Computed values

the study of a defect (r2SCAN, against HSE06's band edges) run on monoclinic SrCaZn2As3 (C2/m), S_i finished: defect formation energy for a midgap Fermi level, minimized over the allowed atomic chemical potentials = 2.64 eV, midgap interstitial formation energy E_form relative to the elemental phase = 0.22 eV
the study of a defect (r2SCAN, against HSE06's band edges, with one trapped carrier's self-interaction removed) run on monoclinic TiSi2O6 (C2/c), Ga_Ti finished: defect formation energy for a midgap Fermi level, minimized over the allowed atomic chemical potentials = 0.88 eV, formation energy of the defect on its preferred site (Fermi level at midgap, most favourable chemical potentials) = 0.88 eV